DFT results

According to HSE06, the neutral V$_{\mathrm{Zn}}$ defect (site 3 of 3) in tetragonal Zn$_{3}$Au$_{4}$Sc (P4/mmm, #123) (supercell of 32 atoms) has a density of states within about 0.4 eV of the Fermi energy of 0.310 states/eV per atom.

At the rigid-ion Morse (force field) level, Al4Zr2TiO12 (R-3) shows a K$_{0}$ of 247 GPa.

At the HSE06 level, Pd3AuSn2Sb6 (R-3) shows a density of states within about 0.4 eV of the Fermi energy of 0.370 states/eV per atom.

According to MS1, C14 Mn$_{2}$Hf has a density of states within about 0.4 eV of the Fermi energy of 0.853 states/eV per atom, a spin polarization near the Fermi level of -2.83 % and a largest local spin magnetic moment μ$_{spin}$ of 2.639 μB.

At the PBEsol level, the S$_{\mathrm{Se}}$ defect in triclinic Y$_{6}$P$_{3}$TeSe$_{2}$ (P$\bar{1}$, #2) (on 1 of 6 sublattice sites) shows a density of states within about 0.4 eV of the Fermi energy of 0.317 states/eV per atom.

At the HSE06 level, tetragonal CoIrMo$_{2}$ (P4/mmm, #123) (remark: doubtful: it includes the strain energy of another functional's geometry) shows a formation energy per atom of 0.09 eV/atom.

According to HSE06, the (100) face of tetragonal ZnPt$_{2}$SrGe (I$\bar{4}$m2, #119) (6.5 Å thick) (remark: doubtful: it includes the strain energy of another functional's geometry) has a γ$_{surf}$ of 0.95 J m⁻².

According to r2SCAN, a neutral Si vacancy in CaPt3Si (I4mm) (25-atom cell) has a density of states within about 0.4 eV of the Fermi energy of 0.295 states/eV per atom.

According to SOGGA, V2MoSe6 (P-1) has a density of states within about 0.4 eV of the Fermi energy of 0.462 states/eV per atom.

At the LDA level, the (11$\bar{2}$0) face of rhombohedral Sc$_{2}$MgSe (R$\bar{3}$m, #166) (5.4 Å thick) shows a density of states within about 0.2 eV of the Fermi energy of 1.136 states/eV per atom.

According to PET-OMat-S+D3(BJ) (machine-learned potential), an atomically thin sheet of trigonal InSiTe$_{3}$ (P$\bar{3}$1m, #162) (number of layers: 1) has an energy of cleavage of 0.32 J m⁻².

According to r2SCAN, the (11$\bar{2}$0) face of rhombohedral PdCoSi$_{4}$ (R$\bar{3}$m, #166) (5.8 Å thick) (remark: doubtful: the cell's symmetry or starting geometry may have kept it from a lower structure) has a density of states within about 0.2 eV of the Fermi energy of 0.450 states/eV per atom.

At the HLE17 level, tetragonal InAgCs$_{2}$Cl$_{6}$ (I4/mmm, #139) shows a calculated largest spacing between adjacent energy levels near the Fermi level of 2.333 eV and a calculated HOMO-LUMO energy gap ΔE$_{HL}$ of 2.333 eV.

According to HISS, the (001) face of monoclinic VFrTe$_{2}$ (C2/c, #15) (11.3 Å thick) has a magnetic moment per atom of 0.50 μ_B/atom.

According to r2SCAN+D4, the neutral V$_{\mathrm{In}}$ defect in cubic InCa$_{3}$O (Pm$\bar{3}$m, #221) (35 atoms per supercell, pure elements as reference) has a formation energy E$_{f}$ of 1.92 eV.

According to r2SCAN, P substituting for B in Co2B (I4/mcm) (25% P) has a lattice parameter a of 4.997 angstrom, a lattice constant c of 4.357 angstrom, a doped-site bond distance d$_{avg}$, averaged over the 10 nearest neighbours of 2.198 angstrom and a relative change in volume per atom of 5.488 %.

According to MS1, the (101) face of tetragonal GaRuSr (P4/nmm, #129) (15.1 Å thick) has a density of states within about 0.2 eV of the Fermi energy of 0.505 states/eV per atom.

At the GFN1-xTB (tight binding) level, rhombohedral SnSi$_{3}$CGe$_{3}$ (R3m, #160) shows a density of states within about 0.4 eV of the Fermi energy of 0.152 states/eV per atom.

At the HSE06 level, the neutral V$_{\mathrm{Se}}$ defect (next to 1 Sb and 2 Ti) in a sheet of TiSbSe$_{4}$ (supercell of 36 atoms) shows a density of states within about 0.4 eV of the Fermi energy of 0.236 states/eV per atom.

At the HSE06 level, the (110) face of tetragonal Nb$_{2}$TaTiN$_{4}$ (P4mm, #99) (8.6 Å thick) shows a calculated bandgap energy of 0.00 eV.

According to PBEsol+DMFT, Ti3Fe3AsP2 (P-62m) has a largest long-lived d-shell local moment in the paramagnetic state of 0.395 μB, a maximum instantaneous local moment of a d shell of 1.748 μB and a quasiparticle mass enhancement of 1.419.

According to HISS+SOC, the (11-20) surface of Ga3Al2P3Sb2 (R3m) (6.1 Å film) (remark: doubtful: this k-mesh is coarse for a metal) has a CBM depth below vacuum of 4.71 eV.

At the r2SCAN+SOC level, the (10$\bar{1}$1) face of hexagonal Zr$_{2}$Hf (P6/mmm, #191) (10.0 Å thick) shows a density of states within about 0.2 eV of the Fermi energy of 1.287 states/eV per atom.

At the r2SCAN level, the (100) surface of TaCo3 (I4/mmm) (7.2 Å film) shows a work function Φ of 4.34 eV.